r2SCAN gives Cd2TaAlB8 [P6/mmm] (on the lattice of Mg2TaAlB8) a mean distance to the closest neighbouring atom of 1.983 Å and a Cd-site bond length averaged over the 12 nearest neighbours of 2.587 Å.